DFT results

HSE predicts that orthorhombic Ga5P4Sb (Imm2, no. 44) has a calculated direct gap Eg,dir of 1.455 eV. evGW0@r2SCAN gives chalcopyrite ZnSnN2 (at p = 2.5 GPa) a calculated direct gap Eg,dir of 1.034 eV. PBE0+SOC gives InGa2AlSb2As2 (Cm) (-3% uniaxial strain along [001]) a calculated direct gap Eg,dir of 1.310 eV, an E(ε) − E(0) of 7.358 meV/atom and a σ_uniaxial (tensile > 0) of -2.860 GPa. evGW0@r2SCAN predicts that trigonal W2Se3Te (P3m1, no. 156) (-3% isotropic strain within the (0001) plane) has a calculated direct gap Eg,dir of 1.826 eV.